- Ba₂Y(BO₃)₂Cl (P2₁/m, No. 11): r2SCAN meta-GGA maximum polar-mode LO frequency ω_LO 1401 cm⁻¹